Relaxed structures from a DFT study of Br on As's site in GaAlAs2 (P-4m2)

They can include metastable forms and reference structures, such as a clean host or a free molecule. Learned potentials proposed many of the starting structures, and made any amorphous part.

A periodic cell (Al12As23BrGa12, charge +2), relaxed in DD-RSH-CAM:
48
Lattice="-4.0142 -8.0284 -5.6691 4.0142 -8.0284 5.6691 -8.0284 4.0142 5.6691" pbc="T T T"
Al -6.188 -6.023 -2.694
As -2.051 -12.05 -1.453
As -5.998 -8.054 -1.414
As -2.021 -8.058 -1.412
As -6.01 -3.989 -1.413
As -2.016 -3.982 -1.415
Ga -4.037 -12.008 0.011
Ga -4.013 -8.016 0.036
Ga -8.016 -4.042 0.029
Ga -4.012 -4.024 0.028
As -4.023 -10.028 1.441
As -8.01 -6.043 1.429
As -3.999 -6.017 1.439
As 0.001 -6.027 1.44
As -8.032 -2.004 1.397
As -4.033 -2.025 1.44
Br -0.003 -14.048 1.511
As -0.003 -10.004 1.46
As -0.01 -2.037 1.454
Al -6.049 -10.034 2.805
Al -2.031 -10.024 2.843
Al -10.013 -6.015 2.811
Al -6.004 -6.009 2.829
Al -2.001 -6.02 2.848
Al -6.035 -2.013 2.845
Al -2.038 -2.016 2.838
Al -9.865 -2.007 2.975
As -5.971 -12.034 4.216
As -5.974 -8.041 4.222
As -2 -8.028 4.243
As 1.953 -8.018 4.214
As -6.021 -4.018 4.236
As -2.006 -4.013 4.236
As -6.025 0.001 4.229
Ga -8.025 -7.717 5.447
Ga -8.03 3.7 5.437
Ga -0.02 -8.066 5.69
Ga -3.99 -8.001 5.684
Ga -8.013 -3.991 5.666
Ga -4.012 -4.016 5.652
Ga -8.013 -0.029 5.67
Ga -4.023 0.001 5.656
As -3.986 -6.007 7.093
As 0.019 -6.019 7.052
As -4.011 -2.006 7.059
Al -5.989 -6.024 8.478
Al -1.978 -6.035 8.489
Al -5.992 -2.005 8.465

A periodic cell (Al12As23BrGa12, charge +1, net moment 1 μB), relaxed in DD-RSH-CAM:
48
Lattice="-4.0142 -8.0284 -5.6691 4.0142 -8.0284 5.6691 -8.0284 4.0142 5.6691" pbc="T T T"
Al -6.151 -6.015 -2.719
As -2.049 -12.059 -1.47
As -6.002 -8.046 -1.421
As -2.01 -8.048 -1.429
As -6.012 -3.989 -1.407
As -1.997 -3.988 -1.404
Ga -4.003 -8.017 0.013
Ga 0.013 -4.052 0.037
Ga -8.018 -4.024 0.03
Ga -4.001 -4.023 0.019
As -4.003 -10.027 1.417
As -0.014 -6.068 1.428
As -8.015 -6.041 1.421
As -4.003 -6.021 1.434
As -8.052 -1.991 1.413
As -4.033 -2.027 1.44
Br -0.007 -14.045 1.527
As 0.023 -10.046 1.461
As -0.016 -2.052 1.476
Al -6.03 -10.021 2.785
Al -2.012 -10.032 2.833
Al -10.023 -6.018 2.808
Al -6.012 -6.011 2.827
Al -6.04 -1.998 2.847
Al -2.031 -2.018 2.842
Al -2.005 -6.037 2.85
Al -9.926 -1.992 2.954
As -5.936 -11.986 4.2
As -5.984 -8.042 4.216
As -2.009 -8.041 4.25
As 1.93 -7.995 4.207
As -6.028 -4.014 4.228
As -2.009 -4.022 4.233
As -6.038 0.01 4.236
Ga -8.018 3.204 5.074
Ga -8.037 -7.765 5.464
Ga -4.015 -4.029 5.644
Ga -4.028 -0.004 5.648
Ga -0.014 -8.06 5.688
Ga -4 -7.995 5.683
Ga -8.016 -4.035 5.674
Ga -0.016 -4 5.672
As -3.977 -6.001 7.096
As 0.017 -6.03 7.064
As -4.012 -2.014 7.056
Al -5.961 -6.003 8.516
Al -1.985 -5.998 8.522
Al -6.009 -2.016 8.455

A periodic cell (Al12As23BrGa12), relaxed in DD-RSH-CAM:
48
Lattice="-4.0142 -8.0284 -5.6691 4.0142 -8.0284 5.6691 -8.0284 4.0142 5.6691" pbc="T T T"
Al -6.152 -6.013 -2.734
As -2.047 -12.059 -1.467
As -1.995 -8.057 -1.435
As -6.008 -8.042 -1.422
As -5.999 -3.989 -1.412
As -1.987 -4.012 -1.401
Ga -4.026 -12.04 0.016
Ga 0.016 -8.082 0.026
Ga -3.995 -8.007 -0.003
Ga -8.021 -3.999 0.006
Ga -3.989 -4.014 0.013
Ga 0.01 -4.071 0.067
As -3.982 -10.013 1.402
As -0.016 -6.095 1.437
As -8.023 -6.025 1.409
As -4.007 -6.014 1.434
As -8.053 -1.973 1.414
As -4.027 -2.01 1.432
Br -0.017 -14.083 1.524
As 0.088 -10.06 1.506
As -0.023 -2.039 1.468
Al -6.01 -10.021 2.777
Al -1.986 -10.034 2.82
Al -10.045 -6.031 2.797
Al -6.023 -5.996 2.822
Al -6.034 -1.98 2.841
Al -2.014 -2.018 2.833
Al -2.007 -6.044 2.858
Al -9.94 -2.001 2.946
As -6.004 -8.032 4.195
As -6.038 -3.997 4.221
As -2.003 -4.018 4.228
As -6.043 0.016 4.241
As -5.967 -11.898 4.26
As -2.024 -8.053 4.25
As 1.945 -7.932 4.286
Ga -8.012 2.874 4.838
Ga -8.041 -7.742 5.473
Ga -4.014 -4.02 5.622
Ga -4.022 -7.985 5.662
Ga -0.025 -8.021 5.687
Ga -4.035 -0.008 5.652
As -3.97 -5.986 7.057
As -0.036 -6.02 7.111
As -4.015 -2.018 7.064
Al -6.02 -2.034 8.475
Al -5.859 -5.957 8.609
Al -2.063 -5.932 8.598

A periodic cell (Al12As23BrGa12, charge -1, net moment 1 μB), relaxed in DD-RSH-CAM:
48
Lattice="-4.0142 -8.0284 -5.6691 4.0142 -8.0284 5.6691 -8.0284 4.0142 5.6691" pbc="T T T"
Br -4.061 -6.439 -3.935
Al -2.026 -10.03 -2.863
Al -6.164 -6.048 -2.678
Al -1.924 -6.035 -2.71
As -1.986 -12.016 -1.468
As -6.043 -8.068 -1.361
As -1.967 -8.058 -1.403
As -5.983 -3.976 -1.424
As -1.967 -3.987 -1.448
Ga -3.97 -12.034 -0.017
Ga 0.029 -8.086 0.047
Ga -3.985 -8.004 0.006
Ga -8.015 -3.979 -0.006
Ga -3.954 -3.99 -0.019
Ga 0.013 -4.04 0.057
As 0.085 -10.086 1.435
As -3.959 -10.019 1.398
As 0.003 -6.065 1.422
As -8.03 -5.997 1.412
As -3.987 -5.979 1.407
As -8.069 -1.953 1.405
As -4.022 -2.001 1.43
As -0.026 -1.998 1.451
Al -5.979 -9.977 2.776
Al -1.941 -10.02 2.794
Al -6.004 -5.959 2.795
Al -1.99 -6.035 2.843
Al 1.998 -6.002 2.83
Al -6.041 -1.96 2.83
Al -2.006 -2.011 2.839
As -5.988 -7.968 4.134
As -2.001 -8.046 4.246
As -6.034 -3.972 4.217
As -1.987 -4.017 4.23
As -6.031 0.035 4.239
As -5.964 -11.863 4.256
As 1.947 -7.924 4.273
Ga -8.014 2.877 4.802
Ga -7.97 -8.02 5.598
Ga -4.033 -7.972 5.613
Ga -4.007 -4.005 5.618
Ga -0.009 -8.004 5.695
Ga -4.052 -0.015 5.703
As -3.975 -5.981 7.043
As -0.024 -6 7.121
As -4.016 -2.028 7.098
Al -5.916 -5.931 8.548
Al -2.071 -5.906 8.596

A periodic cell (Al12As23BrGa12, charge -2), relaxed in DD-RSH-CAM:
48
Lattice="-4.0142 -8.0284 -5.6691 4.0142 -8.0284 5.6691 -8.0284 4.0142 5.6691" pbc="T T T"
Br -4.516 -6.823 -4.031
Al -1.98 -10.064 -2.701
Al -6.317 -6.107 -2.655
As -2.034 -7.815 -1.65
As -5.989 -4.006 -1.458
As -2.022 -3.983 -1.515
As -6.115 -8.099 -1.292
As -1.72 -12.058 -1.229
Ga -3.943 -7.974 -0.088
Ga -0.079 -7.99 -0.102
Ga -3.881 -12.054 -0.032
Ga -0.028 -4.092 0.003
Ga -8.01 -3.968 -0.015
Ga -3.962 -3.992 -0.037
As -3.955 -9.995 1.341
As 0.015 -9.972 1.359
As 0.037 -6.071 1.43
As -8.056 -5.982 1.437
As -3.975 -5.985 1.395
As -3.999 -2.003 1.422
As -8.015 -1.946 1.385
As 0.036 -2.127 1.524
Al -10.263 -1.669 2.391
Al -5.947 -9.957 2.775
Al -1.964 -10.026 2.771
Al -1.97 -6.011 2.823
Al -6.001 -5.942 2.777
Al -6.015 -1.959 2.823
Al 1.983 -9.9 2.86
Al 2.018 -5.942 2.924
Al -1.993 -2.017 2.86
As -5.945 -7.943 4.128
As -1.947 -8.032 4.205
As -6.022 -3.964 4.212
As -5.98 -11.84 4.271
As 1.973 -7.93 4.3
As -1.96 -4.023 4.256
As -6.027 0.018 4.255
Ga -8.014 2.827 4.869
Ga -3.96 -7.992 5.575
Ga -4.001 -4.021 5.65
Ga 0.003 -7.986 5.713
Ga -4.088 -0.039 5.783
Ga -7.445 -8.184 6.107
As -4.055 -6.009 7.065
As -0.16 -5.989 7.146
As -4.025 -2.056 7.155
Al -2.175 -5.907 8.639

A periodic cell (Al12As23BrGa12, charge +1, net moment 1 μB), relaxed in DD-RSH-CAM:
48
Lattice="-4.0142 -8.0284 -5.6691 4.0142 -8.0284 5.6691 -8.0284 4.0142 5.6691" pbc="T T T"
Br -4.043 -6.296 -3.969
Al -6.202 -6.054 -2.651
As -2.016 -12.02 -1.461
As -6.04 -8.08 -1.364
As -1.994 -8.062 -1.38
As -6.005 -3.984 -1.423
As -2.006 -3.97 -1.435
Ga -4 -12.002 -0.021
Ga -4.011 -8.018 0.037
Ga -8.021 -4.024 0.013
Ga -3.996 -4.008 0.009
As -4.007 -10.031 1.435
As 0.005 -10.015 1.422
As -8.02 -6.02 1.42
As -4.002 -5.998 1.422
As -0.003 -6.02 1.421
As -8.056 -1.989 1.393
As -4.032 -2.012 1.436
As 0 -2.033 1.449
Al -6.029 -10.003 2.804
Al -1.996 -10.012 2.824
Al -10.009 -6.008 2.827
Al -6.008 -5.991 2.816
Al -2.001 -6.009 2.835
Al -6.048 -1.995 2.834
Al -2.03 -2.01 2.836
Al -9.88 -2.024 2.994
As -5.98 -12.02 4.204
As -5.972 -7.999 4.176
As -1.993 -8.018 4.236
As 1.954 -8.011 4.206
As -6.025 -3.999 4.228
As -2.003 -4.007 4.236
As -6.028 0.02 4.222
Ga -8.037 3.676 5.423
Ga -4.009 -7.998 5.643
Ga -7.989 -7.908 5.563
Ga -4.015 -4.006 5.648
Ga -0.013 -8.048 5.687
Ga -8.003 -4.01 5.69
Ga -8.015 -0.018 5.674
Ga -4.05 -0.012 5.693
As -3.994 -6.008 7.076
As 0.03 -6.004 7.057
As -4.026 -2.019 7.092
Al -6.009 -6.009 8.455
Al -1.982 -6.016 8.471
Al -6.022 -1.973 8.484

A periodic cell (Al12As23BrGa12, charge -4), relaxed in DD-RSH-CAM with forces of up to 0.11 eV/Å left:
48
Lattice="-4.0142 -8.0284 -5.6691 4.0142 -8.0284 5.6691 -8.0284 4.0142 5.6691" pbc="T T T"
Ga -4.446 -7.806 -5.061
Al -5.389 -6.342 -2.83
Al -2.732 -6.024 -2.663
As -2.042 -8.095 -1.48
As -6.04 -4.15 -1.491
As -2.014 -3.989 -1.467
As -1.999 -12.175 -1.433
As -6.044 -8.221 -1.365
Ga -4.029 -3.975 -0.078
Ga -8.071 -3.924 -0.054
Ga -4.009 -8.154 0.018
Ga -0.038 -8.018 -0.012
Ga -0.018 -4.048 -0.015
As -8.021 -6.002 1.349
As -3.975 -6.019 1.31
As -0.014 -10.015 1.421
As -0.029 -6.035 1.425
As 0.01 -2.102 1.423
As -3.989 -2.038 1.449
As -4 -10.162 1.467
As -8.19 -2.066 1.6
Al -5.984 -5.965 2.736
Al -9.995 -6.137 2.85
Al -2.043 -6.115 2.837
Al -6.054 -1.995 2.784
Al -6.005 -10.148 2.89
Al -1.977 -10.117 2.886
Al 1.972 -6.107 2.855
Al -1.963 -2.164 2.87
As -5.755 -8.01 4.008
As -6.021 -3.978 4.225
As -6.024 -0.001 4.223
As -2.006 -8.095 4.293
As 2.03 -8.063 4.277
As -1.989 -4.154 4.294
As -6.235 -12.037 4.423
Ga -7.924 -6.816 4.684
Ga 0.025 -8.009 5.707
Ga 0.078 -4.156 5.727
Ga -4.023 -4.062 5.683
Ga -4.03 -0.049 5.693
Ga -4.002 -8.139 5.754
Br -7.256 -9.212 6.48
As -3.966 -6.053 7.132
As -4.029 -2.061 7.133
As 0.222 -6.088 7.262
Al -6.031 -5.995 8.483
Al -1.919 -5.929 8.581

A periodic cell (Al12As23BrGa12, charge -3, net moment 1 μB), relaxed in DD-RSH-CAM:
48
Lattice="-4.0142 -8.0284 -5.6691 4.0142 -8.0284 5.6691 -8.0284 4.0142 5.6691" pbc="T T T"
Br -4.774 -6.875 -4.177
Al -1.978 -10.056 -2.689
Al -6.361 -6.094 -2.67
As -2.018 -7.819 -1.634
As -5.966 -4.004 -1.459
As -1.934 -3.972 -1.505
As -1.76 -12.065 -1.254
As -6.108 -8.079 -1.287
Ga -0.074 -8.05 -0.081
Ga -3.934 -7.958 -0.084
Ga -3.905 -3.971 -0.068
Ga -3.901 -12.046 -0.029
Ga 0.007 -4.09 0.033
Ga -7.977 -3.931 0.008
Ga -8.08 -8.05 0.139
As 0.006 -10.074 1.326
As -3.947 -9.981 1.342
As 0.045 -6.095 1.426
As -3.959 -5.958 1.384
As -3.958 -1.985 1.41
As -7.963 -1.92 1.416
As -8.037 -5.961 1.459
As 0.059 -2.122 1.519
Al -10.239 -1.704 2.434
Al -1.944 -10.026 2.765
Al -5.921 -9.932 2.797
Al 1.95 -9.939 2.813
Al -1.959 -6.009 2.821
Al -5.973 -5.942 2.789
Al -5.967 -1.943 2.823
Al 2.014 -5.952 2.918
Al -1.966 -1.992 2.851
As -5.957 -7.928 4.147
As -1.939 -8.031 4.204
As 1.945 -7.974 4.249
As -6.018 -3.954 4.212
As -1.965 -4.007 4.243
As -5.968 -11.797 4.317
As -5.996 0.025 4.27
Ga -8.03 2.834 4.867
Ga -3.96 -7.988 5.573
Ga -4 -4.003 5.645
Ga 0.008 -7.951 5.725
Ga -7.556 -8.377 6.08
As -4.061 -5.997 7.051
As -0.24 -5.957 7.17
As -4.006 -2.048 7.172
Al -2.241 -5.878 8.693
